Calculated properties

Calculations on the gas-phase dissociative ionization e⁻ + GaH2I → GaH2⁺ + I + 2 e⁻ with ωB97M-V//ωB97X-D3(BJ) (remark: not checked against measurements) yield a thermochemical threshold energy at 0 K of 10.15 eV.

With B2GP-PLYP-D3(BJ)//ωB97X-D3(BJ), we obtain for the F-loss channel forming CClI$_{2}$⁻ in DEA to gaseous CFClI$_{2}$ (remark: not checked against measurements) a thermochemical threshold energy at 0 K of 1.96 eV.

Calculations on the gas-phase dissociative ionization e⁻ + InH3(py) → InH2(py) + H⁺ + 2 e⁻ (py: pyridine) with ωB97M-V//ωB97X-D3(BJ) (remark: not checked against measurements) yield a thermochemical threshold energy at 0 K of 16.63 eV.

Calculations on the gas-phase dissociative ionization e⁻ + GaCl2(dmp) → GaCl2 + dmp⁺ (rearranged) + 2 e⁻ (dmp: 3-dimethylaminopropyl) with B2GP-PLYP-D3(BJ)//ωB97X-D3(BJ) (remark: not checked against measurements) yield a thermochemical threshold energy at 0 K of 9.17 eV.

Calculations on the gas-phase dissociative ionization e⁻ + PH2(OiPr) → PH(OiPr) + H⁺ + 2 e⁻ with PBE0-D3(BJ)//ωB97X-D3(BJ) (remark: not checked against measurements) yield a thermochemical threshold energy at 0 K of 16.76 eV.

With PBE0-D3(BJ)//ωB97X-D3(BJ), we obtain for the gas-phase dissociative ionization e⁻ + SiMe3(nPr) → SiMe3 + nPr⁺ (rearranged) + 2 e⁻ (remark: not checked against measurements) a thermochemical threshold energy at 0 K of 10.81 eV.

With PBE0-D3(BJ)//ωB97X-D3(BJ), we obtain for the gas-phase dissociative ionization e⁻ + SnMeF3 → SnF3⁺ + CH3 + 2 e⁻ (remark: not checked against measurements) a thermochemical threshold energy at 0 K of 13.12 eV.

With B2GP-PLYP-D3(BJ)//ωB97X-D3(BJ), we obtain for dissociative electron capture by gaseous PFBr$_{2}$ to give PFBr + Br⁻ (remark: not checked against measurements) a thermochemical threshold energy at 0 K of -0.53 eV.

Calculations on the gas-phase dissociative ionization e⁻ + SnH(vinyl) → Sn(vinyl) + H⁺ + 2 e⁻ with r2SCAN-D4//ωB97X-D3(BJ) (remark: not checked against measurements) yield a thermochemical threshold energy at 0 K of 16.16 eV.

With CCSD(T)//ωB97X-D3(BJ), we obtain for the gas-phase dissociative electron attachment e⁻ + NEt → CH3CHN + H⁻ (parent molecule: ethylnitrene) (remark: not checked against measurements) a thermochemical threshold energy at 0 K of 0.53 eV.

With B2GP-PLYP-D3(BJ)//ωB97X-D3(BJ), we obtain for the gas-phase dissociative electron attachment e⁻ + Mo(CO)2(CNMe) → Mo(CO)2⁻ + CNMe (CNMe: methyl isocyanide) (remark: not checked against measurements) a thermochemical threshold energy at 0 K of 1.41 eV.

Calculations on the gas-phase dissociative electron attachment e⁻ + CF3CH2OCF2CHF2 → CHF2CF2O + CF3CH2⁻ (parent molecule: 1,1,2,2-tetrafluoroethyl 2,2,2-trifluoroethyl ether) with r2SCAN-D4//ωB97X-D3(BJ) (remark: not checked against measurements) yield a thermochemical threshold energy at 0 K of 2.19 eV.